First-principles data

low-density amorphous InGaZnO4 (5.53 g/cm³), H atom (neighbours Zn at 1.68 Å (which has 4 O), Zn at 1.88 Å (4 O), Zn at 2.06 Å (4 O); nearest O at 2.52 and 2.55 Å) at interstitial H (charge -1; as H on metal; nearest metals Zn at 1.7 Å, Zn at 1.9 Å, Zn at 2.1 Å, Ga at 2.7 Å and Zn at 2.7 Å)
functional: LAK on r²SCAN geometries
remark: such values missed their lab check, which had only other elements; a learned potential made the glass; usually not the lowest form at this charge
C_Q (e²qQ/h) of ²H: 0.041 MHz
asymmetry parameter of the nuclear quadrupole interaction: 0.70